Simulation summary

| Crystal | Space group | System | Theory | Remark | Binding energy of interstitial C to the vacancy (positive if they attract, without zero-point energy) [eV] | Binding energy of interstitial C to the vacancy (positive if they attract, with zero-point energy) [eV] |
|---|---|---|---|---|---|---|
| TiSi2 | Fddd | V_Si–C complex, carbon with 3 Si and 1 Ti in its coordination shell | r²SCAN | not checked against measurements | 1.49 | 1.49 |